- Al₂Ti₂SiO₉ (space group C2/c): r²SCAN net magnetic moment 0.00 μB/atom
- WTeSe (space group P-6m2): HSE06+D3 net magnetic moment 0.00 μB/atom
- Al₂GeSe₄ (space group C2): r2SCAN+rVV10 net magnetic moment 0.00 μB/atom
- B2O3 (space group Cc): r²SCAN net magnetic moment 0.00 μB/atom
- Zr₃Os₂AuSb₃ (space group Imm2): GGA-PBEsol net magnetic moment 0.00 μB/atom
- Ta₂WAu₃ (space group P4/mmm): r²SCAN net magnetic moment 0.00 μB/atom
- bismuth monophosphide (space group Pnma): HSE06+D3 net magnetic moment 0.00 μB/atom
- Sr₆CaBi₂F₁₀ (space group Cmmm): r²SCAN net magnetic moment 0.00 μB/atom